DFT results

Formula; Space group; Functional; Static birefringence Δn (IPA); Static refractive index in the independent-particle approximation
F3Sn; Fm-3m; r2SCAN with independent particles and HSE06's gap, at long wavelengths; 0.000; 1.54
cubic Cl3CsGe; Pm-3m; r2SCAN+rVV10 with independent particles and HSE06's gap, at long wavelengths; 0.000; 2.36
Sr2NBr; R-3m; r2SCAN with independent particles and HSE06's gap, at long wavelengths; 0.023; 2.10
As2CdO6; P-31m; r2SCAN with independent particles and HSE06's gap, at long wavelengths; 0.050; 1.89
BrCuP4S3; P-1; r2SCAN+rVV10 with independent particles and HSE06's gap, at long wavelengths; 0.212; 2.43
Ba2MgMoN4; P2_1; r2SCAN with independent particles and HSE06's gap, at long wavelengths; 0.042; 2.33
Rb2SeBr4; P4/mmm; r2SCAN+rVV10 with independent particles and HSE06's gap, at long wavelengths; 0.494; 1.96
Cd2I2S; R-3m; r2SCAN+rVV10 with independent particles and r2SCAN+rVV10's gap, at long wavelengths; 0.012; 2.53